| Crystal | Space group | System | Theory | Remark | Formation enthalpy [eV] |
|---|---|---|---|---|---|
| MgCd2S2Se | No. 8 | neutral Mg vacancy (VMg), (11-20) biaxial strain ε = -2.4% (indexed on the ordered crystal's axes), 24 atoms per cell, elemental reference states | PBE+D3 | doubtful: it includes the strain energy of another functional's geometry | 5.49 |
| TiSi4C5 | No. 160 | neutral C vacancy (VC) (site 5 of 5), pure-element reservoirs, 40-atom supercell | PET-MAD-S 1.6 (machine-learned potential) | - | 3.89 |
| AlIr | No. 166 | neutral H interstitial (H_i), 32-site supercell, μ_Al at the Al-rich limit | r2SCAN meta-GGA | - | 0.82 |
| BN | No. 187 | neutral N interstitial (N_i), 36-site supercell, μ_N at the N-rich limit | DFT (PBE) | doubtful: it includes the strain energy of another functional's geometry | 5.29 |
| WGeSi | No. 107 | neutral W vacancy (VW), pure-element reservoirs, 27-atom supercell | DFT (PBEsol) | - | 2.38 |
| Na3Bi | No. 225 | neutral Bi vacancy (VBi), 32-site supercell, μ_Bi at the Bi-rich limit | MACE-MPA-0 (machine-learned potential) | - | 1.94 |
| TiS | No. 194 | neutral S vacancy (VS), 36-site supercell, μ_S at the S-rich limit | PET-MAD-S 1.6 (machine-learned potential) | - | 4.13 |
| ScBi2AlO6 | R3, rhombohedral | neutral aluminum on the bismuth site (site 2 of 2), 30-site supercell, all Δμ = 0 relative to the elemental phases | DFT (PBEsol) | - | -2.46 |
| bcc Mo | - | neutral Mo interstitial (Mo_i), pure-element reservoirs, 32-atom supercell | EAM (force field) | doubtful | 7.76 |
| hcp Cu | - | neutral H interstitial (H_i), pure-element reservoirs, 36-atom supercell | DFT (PBE) | doubtful | 0.47 |
| zincblende Si0.5Ge0.5 | - | neutral Ge vacancy (VGe), 32-site supercell, μ_Si at the Si-rich limit | DFT (PBE) | doubtful: it includes the strain energy of another functional's geometry | 3.49 |
| ordered Hf0.5Zr0.5SiO4 | No. 119 | neutral O vacancy (VO) (site 1 of 2), pure-element reservoirs, 36-atom supercell | PW91 | doubtful: it includes the strain energy of another functional's geometry | 5.61 |
| Sn2Ge5Si | R3m | neutral Ge vacancy (site 1 of 5), 32-atom cell, from the pure elements | DFT-LDA | - | 0.15 |
| HfZrSe2Te2 | P3m1 | neutral Li interstitial, 24-atom cell, from the pure elements | PBE+D3(BJ) | - | -1.62 |
| ordered Mg0.8Zn0.2O | No. 12 | neutral Zn-on-Mg antisite defect (ZnMg) (site 2 of 2), pure-element reservoirs, 30-atom supercell | DFT-LDA | doubtful: it includes the strain energy of another functional's geometry | 2.61 |
| InAl2P2As | No. 44 | neutral In vacancy (VIn), pure-element reservoirs, 30-atom supercell | DFT (PBEsol) | - | 3.49 |